DFT results

[r²SCAN+rVV10] MnCrF6 (space group R-3), cell parameters taken from CdCrF6: mean density of states in a window of roughly ±0.2 eV centred on E_F = 0.664 states/eV per atom, DOS spin polarization near E_F = 100 %, largest single-site spin moment (m_max) = 3.640 Bohr magnetons
[HISS] CsCrAs2S7 (space group C2) (remark: not the ground state): net magnetic moment μ = 0.3 μB per atom
[r²SCAN] Ti6W5Rh (space group Immm): formation enthalpy = -0.1 eV per atom
[r²SCAN+D3(BJ)] C9Cl5N (space group P-1): electron effective mass m* = 1.43 m₀